Q: What does TASK give for a sheet of ZrSe2Cl2 [C2/m] (1 layer)?
A: The electron affinity χ is 4.00 eV.

Q: What does DFT-r2SCAN give for Mg2Cd3Se2Te3(100) surface [Imm2, No. 44] (4.5 Å thick film)?
A: The electron affinity χ is 3.44 eV.

Task: estimate the DFT-HSE06 result for neutral V(F) in Cs2HfF4Cl2 [C2/m, No. 12] (supercell of 36 atoms).
Answer: theoretical maximum gap around the Fermi energy 4.847 eV, theoretical electronic gap between occupied and empty levels 1.624 eV and total magnetization of the cell 1 μB

Q: What does DFT-PBEsol give for neutral Ti(Al) (site 1 of 7) in Ti5Al11 [P4mm, No. 99] (supercell of 32 atoms)?
A: The density of states within about 0.4 eV of the Fermi energy is 0.560 states/eV per atom.